{"formula": "CsMnPuF₆", "sg": "P312", "xc": "r2SCAN+U", "minimum Mn–F interatomic distance [Å]": 2.13, "minimum Pu–F interatomic distance [Å]": 2.30, "minimum Cs–F interatomic distance [Å]": 3.04}
{"formula": "LiInMo3O8", "sg": "P3m1", "xc": "r2SCAN+U", "minimum Li–O interatomic distance [Å]": 1.81, "minimum Mo–O interatomic distance [Å]": 1.97, "minimum In–O interatomic distance [Å]": 2.15}
{"formula": "V₅Ga₂Ge", "sg": "I4/mcm", "xc": "r2SCAN meta-GGA", "shortest Ga–Ga distance [Å]": 2.47, "minimum V–Ga interatomic distance [Å]": 2.50, "shortest V–V distance [Å]": 2.53, "minimum V–Ge interatomic distance [Å]": 2.60}
{"formula": "Zr₄Fe₃Ru", "sg": "P4/mmm", "xc": "r2SCAN meta-GGA", "minimum Zr–Fe interatomic distance [Å]": 2.76, "minimum Zr–Ru interatomic distance [Å]": 2.81}